An O atom (bonded to 2 Ga and 1 Zn; 3.96 Å from the defect) at interstitial H (charge -1; as H on metal; nearest metals In at 1.8 Å, Ga at 2.1 Å, Ga at 2.6 Å, Ga at 2.8 Å and Ga at 2.8 Å) in amorphous InGaZnO$_4$ quenched at 3 K/ps was studied in LAK on r2SCAN geometries (remark: such values missed their lab check; a learned potential made the glass; usually not the lowest form at this charge; includes a lasting rearrangement of the glass), where its quadrupole coupling C_Q of ¹⁷O equals 4.18 MHz.